trigonal InGa3Al2N6 in P3m1, trigonal, neutral Ga vacancy defect (site 3 of 3), 36 atoms per supercell by LDA (remark: doubtful: the moment doesn't fit the electron count, so bands are partly filled on this k-mesh) → net spin moment of the cell 2.839 μB, largest spin moment on one atom 0.254 μB